Simulation summary

We ran HSE06 on HfZr4C4(101) (I4/m, tetragonal) (11.8 Å thick layer) and found that its DOS near EF (about ±0.2 eV) is 0.301 states/eV per atom.
When ordered MoS1.5Te0.5 (C2/m, monoclinic) is calculated with r2SCAN50, the calculated largest Eg near the Fermi energy is 3.111 eV and the calculated electronic gap between occupied and empty levels is 3.111 eV.
When ordered Mg0.25Zn0.75S0.25Te0.75 (Amm2, orthorhombic) is calculated with PBEsol, the enthalpy of formation is -0.51 eV per atom.
When W2Co3Ni3(10-10) (R32, rhombohedral) (9.7 Å thick layer) is calculated with HSE06, the calculated VBM–CBM gap is 0.00 eV.
When Zr3RhPd2Al3(10-10) (P-62m, hexagonal) (12.4 Å thick layer) is calculated with r2SCAN+rVV10, the DOS near EF (about ±0.2 eV) is 0.670 states/eV per atom.
When a two-dimensional (2D) nanosheet of SrS2O6 (R3, rhombohedral) (2-layer-thick film) is calculated with HSE06+D3 (remark: doubtful: the cells may differ in a second way, such as a distortion that only some of them made, so their differences needn't come from the stated change), the calculated direct gap Eg,dir is 7.260 eV.
When Sb substituting for N (site 1 of 8) in ScInN2 (R3m) (1 in 24) is calculated with HSE12s, the calculated largest Eg near the Fermi energy is 1.096 eV and the calculated electronic gap between occupied and empty levels is 1.096 eV.
We ran PBEsol on a neutral In-on-Yb antisite (In_Yb) in YbCoIn5 (P4/mmm, tetragonal) (28-atom host supercell) (remark: doubtful: the average over energy may be far from the value at the Fermi level itself, and can even change the other way) and found that its DOS near EF (about ±0.4 eV) is 1.101 states/eV per atom.